Simulation summary

DD-RSH-CAM run on normal spinel magnesium aluminate, cerium at the aluminum position (CeAl) finished: nearest-neighbor Ce-O distance (charge state +1) = 2.17 angstrom, Δr(Ce) from the lattice site, q = +1 = 0.00 angstrom, nearest-neighbor Ce-O distance (charge state 0) = 2.26 angstrom, Δr(Ce) from the lattice site, q = 0 = 0.01 angstrom, nearest-neighbor Ce-O distance (charge state -1) = 2.30 angstrom, Δr(Ce) from the lattice site, q = -1 = 0.07 angstrom